Calculated properties

1. NiPdSi₄Ti₂ (Pm), neutral titanium vacancy (V_Ti) (11-fold site), supercell of 32 atoms: GGA-PBEsol N(E) within ~0.4 eV of EF 0.433 states/eV per atom
2. HfO₆Sr₂Zr (P2₁/c), (001) facet, film thickness 5.9 Å: GGA-PBEsol electron affinity (EA) 1.84 eV
3. Au, (111) slab, thickness ~12 Å, Ag replacing the outermost Au atoms: GGA-PBE workfunction 4.58 eV
4. In3Ga3Se5Te (Cm), sheet, 2 layers: PBE0@PBE calculated minimum direct energy gap 2.480 eV
5. Al5As4Sb (R3m), Ge substituting for Al (site 1 of 5), 1 in 20: GGA-PBEsol lattice parameter a 4.095 Å, c-axis lattice parameter 50.10 Å, average distance from the dopant site to its 4 nearest neighbors 2.586 Å, volume change per atom 0.448 %
6. NaTl-type LiZn (Fd-3m), (111) facet, film thickness 14.0 Å: DFT-LDA (remark: doubtful) N(E) within ~0.2 eV of EF 0.352 states/eV per atom
7. GeSb₂Te₄ (R-3m), (10-11) facet, film thickness 7.3 Å: DFT-LDA surface energy 0.49 J/m²
8. BiLiO₃ (R-3c), (11-20) facet, film thickness 10.8 Å: GGA-PBEsol valence band maximum below the vacuum level 7.34 eV
9. As₂Fe₂Sr (I4/mmm), (101) facet, film thickness 7.5 Å: DFT-LDA (remark: doubtful) workfunction 3.70 eV
10. InGaPAs (P3m1), neutral Ga-on-As antisite, 36-atom cell, from the pure elements: PET-OMat-S+D3(BJ) (machine-learned potential) formation energy E_f 1.87 eV
11. Cl₄Zr (P2/c): PBE+D3(BJ) formation energy per atom -1.94 eV/atom [measured: formation enthalpy = -230 kcal/mol (298 K)]
12. CaGeSi (R3m): PET-OMat-S (machine-learned potential) K0 53 GPa
13. Si3Ge2Sn (P3m1), (11-20) surface, 6.1 Å film, hydrogen-capped: SevenNet-0 (machine-learned potential) E_surf with the bulk solid and H₂ molecules as reference states 0.066 J/m²
14. MgZn2Te3 (P3m1), (11-20) surface, 8.7 Å film: DFT-LDA electron affinity (EA) 3.74 eV
15. CdMgS₄Zn₂ (Cm), (010) facet, film thickness 9.8 Å: r²SCAN valence band maximum below the vacuum level 6.42 eV
16. CrSe₈Ta₃, atomically thin sheet: GGA-PBE total magnetic moment per atom 0.13 μB per atom
17. HfGe2TiO8 (I-4): DFT-LDA average volume per atom 9.6 A^3/atom
18. As₂MnO₈Sn (C2/m): GGA-PBE mean nearest-neighbour (NN) distance of arsenic for a coordination number of 4 1.730 Å
19. spinel Na₂O₄W, niobium-for-tungsten substitution (Nb_W), site fraction 1/4: GGA-PBE lattice parameter a 9.272 Å, average distance from the dopant site to its 4 nearest neighbors 1.865 Å, volume change per atom 0.753 %
20. SrBi2O4, sheet: HSEsol calculated energy gap 3.88 eV
21. FeCo2Pt3 (P4/mmm): GGA-PBEsol lowest optical-branch frequency at the BZ center (negative for an imaginary mode) 68.95 1/cm
22. BaS₃Zr (P3m1), (11-20) facet, film thickness 8.9 Å: PET-OMat-S (machine-learned potential) surface energy 0.04 J/m²
23. 1T-Se₂Ti, neutral selenium self-interstitial (Seᵢ), supercell of 27 atoms: PBE+D3(BJ) greatest distance moved by any host atom 0.379 Å
24. RuFeCl6 (P-31m), neutral H interstitial, 24-atom cell: rev-vdW-DF2 N(E) within ~0.4 eV of EF 0.755 states/eV per atom, degree of spin polarisation around EF -6.27 %, total magnetic moment per cell 12.99 μ_B, largest local spin magnetic moment μ_spin 3.550 μ_B